DFT results

| Formula | Space group | System | Functional | Density of states within about 0.4 eV of the Fermi level [states/eV per atom] |
|---|---|---|---|---|
| Nb6MnRh | Pm-3 | Ir substituting for Rh, 1 in 4 | DFT (PBEsol) | 0.902 |